Simulation summary

PBEsol on r²SCAN geometries predicts that Mg migration by the vacancy mechanism in TiAl3 [I4/mmm] (on Al's site, paired with a vacancy of Al) (remark: not checked against measurements; the host rearranges differently round the pair and the lone vacancy) has a solute-vacancy binding energy (positive if they attract) of 0.44 eV.

r²SCAN+rVV10 predicts that tetragonal (P42/nmc) ZrO2 with Pb on 6.25% of the cation sites and compensating vacancies on 3.12% of the O sites (stress-free, one quasi-random Zr30Pb2O62 cell) has an effective coordination number of Pb of 6.0, a mean bond length of Pb of 2.449 Å, an effective coordination number of Zr of 6.6, a mean bond length of Zr of 2.150 Å, an effective coordination number of O of 3.4 and a mean bond length of O of 2.159 Å.

r²SCAN+rVV10 predicts that the 180° wall between polar domains on the (11-20) plane of wurtzite MgSe (armchair-type inversion domain boundary, (0001) biaxial strain +3%) (remark: not checked against measurements) has a wall energy of 71 mJ/m², a barrier for the whole wall to move one step of 67.4 mJ/m², a field that removes the barrier for the whole wall to move at 0 K of 14 MV/cm and a change in polarization across the wall of 89.6 μC/cm².

HSE06 on r²SCAN geometries predicts that slip by 1/3[1-100] on (0001) in cadmium monosulfide (CdS) [P6₃mc] (glide set, ε_∥ = +2% (biaxial, in the slip plane, tension positive)) (remark: not checked against measurements) has a unstable stacking fault energy (relaxed only along the normal) of 555 mJ/m² and a fault energy after the whole slip (relaxed only along the normal) of 21.1 mJ/m².

transition-state theory on optB88-vdW//r²SCAN+rVV10 gives the reaction [C4H9O3P]H* + MoOCl4 → [C4H9O3P]MoOCl3* + HCl at a full inhibitor layer of butylphosphonic acid (bound by BuPO3H2 + OH* → PC4H10O3* + H2O; 3.4 per nm²), less one molecule per cell, on amorphous SiO2 with 4.1 OH per nm² (1.45 nm² cell, gas at 10 Pa) (remark: not checked against measurements; from a constrained structure, not a true saddle; one patch of a glass that a learned potential made; the products lie above the transition state; the slab has a lower form; with estimated vibrations) a Arrhenius activation energy of the reaction from the adsorbed state (400 °C) of 1.34 eV, a log10 of the rate constant of the reaction from the adsorbed state in s⁻¹ (400 °C) of 3.2 and a log10 of the reaction probability per collision (400 °C) of -5.1.

PBEsol ΔSCF on HSE06 geometries predicts that a Si atom (bonded to 2 O at 1.61 to 1.63 Å and 2 C at 1.89 to 1.92 Å; bonded to the added C; 0.8 Å into the amorphous SiO2 from the interface) at interstitial C (charge 0; 0.8 Å into the amorphous SiO2 from the interface) in a stack of SiO2 on 4H-SiC(11-20) (remark: atoms' shifts narrowly missed their lab check; one small model of the interface; atoms move off their sites; the frozen core made Si's shifts 12% too large in test molecules; includes this model's interface dipole) has a core-level Si 2p binding-energy shift (relative to the mean line inside the 4H-SiC without the defect) of 0.91 eV, an initial-state part of the Si 2p shift (relative to the mean line inside the 4H-SiC without the defect) of 0.34 eV and a final-state (screening) part of the Si 2p shift (relative to the mean line inside the 4H-SiC without the defect) of 0.57 eV.

r²SCAN+rVV10 gives polar o-phase (Pca21) ZrO₂ containing uncompensated O vacancies at a site concentration of 1.56% (Zr₃₂O₆₃ cell at zero stress, coherent polarization reversal in which polar layers become spacers and vice versa) a volume per cation site (at the transition state) of 33.94 Å³ and a calculated band gap (at the transition state) of 1.60 eV.

a collision-limit estimate on ωB97M(2)//PBE0-D3(BJ) predicts that the gas-phase reaction ZnMe(CH2Ph) → ZnMe + CH2Ph (remark: not checked against measurements) has a log10 of an upper bound on the high-pressure rate constant in s⁻¹ (200 °C) of -11.2, a log10 of an upper bound on the high-pressure rate constant in s⁻¹ (300 °C) of -6.0 and a log10 of an upper bound on the high-pressure rate constant in s⁻¹ (400 °C) of -2.4.

r²SCAN ΔSCF on r²SCAN+rVV10 geometries gives a surface Ru atom (bonded to 9 Ru, and to Al and C of the adsorbate; 0.1 Å above the adsorbate-free surface's top heavy atom; one of 3 alike) beside intact adsorbed AlMe3 on Ru(0001) (clean surface) (coverage = 0.99/nm2) (remark: its lab check passed, but had no case like this; at best metastable, as a reacted form is lower) a core-level Ru 3d5/2 binding energy (from the Fermi level, calibrated to one measured line) of 279.70 eV, a core-level Ru 3d5/2 binding-energy shift (relative to the substrate's own line) of -0.30 eV, an initial-state part of the Ru 3d5/2 shift (relative to the substrate's own line) of -0.28 eV and a final-state (screening) part of the Ru 3d5/2 shift (relative to the substrate's own line) of -0.02 eV.

RPBE gives interstitial B at the Σ3 (112)[1-10] symmetric tilt grain boundary in NiAl with the CsCl structure (solute coverage of one atom per 0.80 nm²) (remark: not checked against measurements) a Rice-Wang change in the work of separation per solute atom (negative if embrittling) (solute at its most stable site on either fracture surface) of -0.38 eV.

LAK on r²SCAN geometries predicts that Ge-doped 4H-SiC (P6₃mc, 1.3×10²¹ cm⁻³, 2.78% of C sites substituted) (neutral dopant in a periodic supercell, quasi-cubic site with 4 Si neighbors, undoped r2SCAN lattice parameters, 3m site symmetry, without SOC) (remark: not checked against measurements; another form is close in energy, and other methods may prefer it) has a shift of the conduction band edge on doping (aligned at the host's cores) of 0.005 eV, a spectral weight kept by the conduction band edge of 97 % and a share of the conduction band edge on Ge of 1.8 %.

ωB97M-V/SMD//B3LYP-D4 gives HF attack on Si(OH)F₂-H with Si–H cleavage in water (associative attack at 1 molar etchant, with 3 more water molecules included explicitly) (remark: this method missed its lab check) an electronic energy of the reactant complex relative to the separated reactants of -24.7 kJ/mol, an electronic energy of the first transition state relative to the separated reactants (Si-F forms and H transfer) of -19.5 kJ/mol, an electronic energy of the intermediate relative to the separated reactants (adduct) of -52.0 kJ/mol, an electronic energy of the second transition state relative to the separated reactants (Si-H breaks and 2 H transfers) of 17.7 kJ/mol and an electronic energy of the product complex relative to the separated reactants of -107.2 kJ/mol.

HSE06 on r²SCAN geometries predicts that an In atom (bonded to 6 O; 3.75 Å from the defect) at interstitial H (charge -1; as H on metal; nearest metals Zn at 1.7 Å, Zn at 1.9 Å, In at 2.2 Å, Ga at 2.7 Å and Ga at 3.1 Å) in InGaZnO₄ quenched into the amorphous state at 3 K ps⁻¹ (remark: such values missed their lab check, which had only other elements; a learned potential made the glass; usually not the lowest form at this charge; includes a lasting rearrangement of the glass) has a quadrupole coupling C_Q of ¹¹⁵In of 167 MHz.

PBEsol ΔSCF on r²SCAN+rVV10 geometries predicts that a C atom (in C3H9Si; bonded to 3 H and Si; one of 3 alike) of the adsorbed product of the step SiMe3(NMe2) → SiMe3* + NMe2* on bare wurtzite ZnO(10-10) (coverage 0.75 per nm²) (remark: its lab check passed, but had no case like this; the product may have lower forms) has a core-level C 1s binding energy (from the vacuum level of the adsorbate-free surface, calibrated to one measured line) of 289.43 eV.

r²SCAN with HSE06 band edges predicts that an As substitutional on Ti (AsTi) in cubic strontium titanium trioxide (remark: a further charge may be stable; this method missed its lab check) has an only stable charge of 1 e.

r²SCAN+rVV10 gives anatase TiO2 with 4 interstitial H and 1 Ti vacancy in 16 formula units (most stable configuration found, fully relaxed cell) (remark: this method missed its lab check; these methods wrongly put other TiO2 phases below rutile) an energy relative to the rutile phase of -2.7 meV per formula unit.

r²SCAN-D4/SMD//B3LYP-D4 predicts that the Si–O bond-breaking reaction with two HF in aqueous etching of SiO₂, modeled by the Si(OH)F₂-OSiH₃ cluster (3 additional explicit water molecules, 1 M preassociated etchant, associative pathway) (remark: this method missed its lab check; in ωB97M-V/SMD it lies below a neighboring minimum, so is no barrier from that side) has a Gibbs energy of the third transition state relative to the separated reactants (4 H transfers, 25 °C) of 18.7 kJ/mol and a Gibbs energy of the fifth transition state relative to the separated reactants (H transfer, 25 °C) of -6.7 kJ/mol.

HSE06 on r²SCAN geometries gives an O atom (bonded to 2 Ga and 1 Zn; 3.08 Å from the defect) at interstitial H (charge +1; as a hydroxyl; nearest metals Ga at 2.3 Å, Zn at 2.7 Å, In at 2.7 Å, Ga at 2.9 Å and In at 2.9 Å) in amorphous In-Ga-Zn oxide (In:Ga:Zn = 1:3:2) (remark: such values missed their lab check; a learned potential made the glass) a quadrupole coupling C_Q of ¹⁷O of 5.48 MHz.

scalar-relativistic LDA predicts that a single gas-phase pair of neutral Ti and Se atoms (lowest state identified, atoms colliding head-on, vs. initial relative kinetic energy) (remark: not checked against measurements) has a distance of closest approach (at 1000 eV) of 0.539 Å and a distance of closest approach (at 3000 eV) of 0.3766 Å.

HSE06 on r²SCAN geometries gives a metal with a share of the trapped electrons at an O vacancy (charge 0) in amorphous In-Ga-Zn oxide (In:Ga:Zn = 1:1:2) (remark: such values missed their lab check, which had only other elements; a learned potential made the glass; some sites may ionize in a larger cell; some sites aren't minima in HSE06; some sites include a lasting rearrangement of the glass) a size of the quadrupole coupling C_Q of ¹¹⁵In (mean over 12 sites where that is In) of 317 MHz, a size of the quadrupole coupling C_Q of ¹¹⁵In (lowest of 12 sites where that is In) of 95 MHz, a size of the quadrupole coupling C_Q of ¹¹⁵In (highest of 12 sites where that is In) of 458 MHz and a scatter (1σ) of the size of the quadrupole coupling C_Q of ¹¹⁵In (over 12 sites where that is In) of 97 MHz.

r²SCAN ΔSCF on r²SCAN+rVV10 geometries gives a W atom (bonded to 6 F) of gaseous tungsten hexafluoride (WF6) (isolated-molecule calculation) (remark: its lab check passed, but lacked some of these elements; its calibration, in a metal, may not carry over; functionals disagree widely; less sure for a transition metal in a compound) a core-level W 4f7/2 binding energy (from the vacuum level, calibrated to one measured line) of 45.87 eV.

LDA predicts that polar Pca2₁ ZrO₂ containing Y on 6.25% of cation sites together with compensating O-site vacancies on 1.56% of O sites ((001) film, +1% biaxial strain, one Zr₃₀Y₂O₆₃ SQS, lowest-barrier unconstrained switching path found, 32 f.u.) (remark: not checked against measurements) has a switching barrier of 24.9 meV per formula unit.

ωB97M-V//ωB97X-D3(BJ) predicts that the gas-phase dissociation TeO2Cl2⁻ → TeO2Cl + Cl⁻ (remark: not checked against measurements) has a dissociation energy at 0 K of 2.13 eV.

ωB97X-D3(BJ) gives the gas-phase reaction MoOF4 + SiH(OSiH3)3 → MoH(OSi(OSiH3)3)F4 (second reactant: a molecular model of a hydride; surface modeled: silica) an activation entropy at 298 K and 1 bar (from separated reactants, singlet path) of -182.9 J/(mol K) and a zero-point contribution to the activation enthalpy (from separated reactants, singlet path) of 2.8 kJ/mol.

r²SCAN+rVV10//rev-vdW-DF2 predicts that the reaction MoCp2* → Mo(cyclo[CCHCHCHCH])(Cp)* + H* on Mo(111) (remark: this method puts whole depositions too far uphill) has a reaction energy (each species adsorbed separately) of -0.24 eV.

LAK on r²SCAN geometries predicts that an O atom (bonded to 1 In, 1 Ga and 1 Zn; to 1 In and 2 Ga without the defect; 1.88 Å from the defect) at an O vacancy (charge +2; the missing O was bonded to 2 In, 1 Ga and 1 Zn; nearest metals Ga at 2.0 Å, In at 2.1 Å, In at 2.5 Å, Zn at 2.6 Å and Zn at 3.2 Å) in amorphous oxide with a metal composition of In:Ga:Zn = 4:2:3 (remark: such values missed their lab check; a learned potential made the glass; the sign means little, as η is near 1) has a quadrupole coupling C_Q of ¹⁷O of 3.86 MHz.

r²SCAN+rVV10 predicts that an interstitial As atom (Asᵢ) in 2H-tungsten(IV) sulfide (remark: this charge state isn't settled) has a Bader charge of the As atom (defect charge +1) of 0.70 e.

B2GP-PLYP-D3(BJ)//ωB97X-D3(BJ) gives gaseous W(CO)4(PF3) (name: tetracarbonyl(trifluorophosphine)tungsten) (remark: not checked against measurements) a vertical ionization energy of 8.60 eV, an adiabatic ionization energy of 8.43 eV, a vertical electron affinity of 2.03 eV, an adiabatic electron affinity of 2.29 eV and an anion vertical detachment energy of 2.54 eV.

LDA on r²SCAN+rVV10 geometries predicts that zinc substituting for aluminum at the 180-degree domain wall on (21-30) in wurtzite AlN (IDB* wall with one kink per 2.5 unit cells, moving by kink propagation, q = -1, wall area per defect 82 Å²) (remark: not checked against measurements; uncorrected for its images' field, which can attract the wall) has a binding energy to the wall (positive if they attract) of 0.040 eV and a size of its energy difference between the two domains of 0.000 eV.

rev-vdW-DF2//r²SCAN+rVV10 predicts that the reaction Zr(HCOO)2* + 2 F* → Zr vacancy + ZrF2(HCOO)2(g) at a top Zr atom (originally bonded to 6 F) on β-ZrF4(-111) (1.80 nm² cell) (remark: not checked against measurements) has a desorption energy of the etch product of 2.22 eV.

r²SCAN+rVV10//rev-vdW-DF2 predicts that CH₃Br* → CH₃* + Br* on Al/Sc-terminated Al₃Sc(111) (remark: the same calculation in rev-vdW-DF2 missed its lab check) has an activation barrier from the adsorbed reactant of 0.31 eV and an energy of the transition state relative to the gas-phase reactant of -0.37 eV.

r²SCAN predicts that germanium (Ge) [Fd-3m] (stretched along [100] with all other stress components relaxed to a constant 8 GPa hydrostatic pressure, stress and strain in excess of their hydrostatic values) (remark: not checked against measurements; in r2SCAN an instability sets in before the peak) has an ideal tensile strength (first peak of the true stress) of 22.5 GPa and an engineering tensile strain at the peak stress of 23.5 %.